When HfSnS4 [C2/m] is calculated with PBE+D3(BJ), the ⟨dNN⟩ (Sn site, 6-fold coordination) is 2.580 Å.
When Sn4SSe2Te [Cm] is calculated with PBEsol, the ⟨dNN⟩ (Sn site, 6-fold coordination) is 2.994 Å.
We ran PBEsol on Sn2Bi2Te5 [Cm] and found that its ⟨dNN⟩ (Sn site, 6-fold coordination) is 3.130 Å.
We ran PBEsol on Sn3GeO8 [Cm] and found that its ⟨dNN⟩ (Sn site, 6-fold coordination) is 2.059 Å.
When Sn2SeTe [Cm] is calculated with r2SCAN, the ⟨dNN⟩ (Sn site, 6-fold coordination) is 3.141 Å.
We ran rVV10 on Sn2SSeTe2 [Cm] and found that its ⟨dNN⟩ (Sn site, 6-fold coordination) is 3.098 Å.
We ran PBE on HfSn3O8 [C2/m] and found that its ⟨dNN⟩ (Sn site, 6-fold coordination) is 2.090 Å.